DFT results

Formula & Space group & System & Theory & Remark & Result \\
\hline
H2V2O5 & C2/m & - & r2SCAN+D3(BJ) & - & net magnetic moment 0.2 μB per atom \\
Sr3Ir2Ga4 & C2/m & (010)-oriented surface, 4.5 Å thin film & vdW-DF & doubtful: it includes the strain energy of another functional's geometry & surface energy 0.8 J/m² \\
Y2Mo2Ge2C & C2/m & - & r²SCAN & - & lattice constant a 11.09 Å; lattice constant b 3.844 Å; lattice constant c 7.174 Å; density 6.913 g/cm³; mean distance to the nearest neighbour 2.338 Å; β of the conventional cell 124.1 ° \\
ZnIn2Se4 & - & freestanding sheet & HSE06 & doubtful & computed widest gap near the Fermi level 0.346 eV \\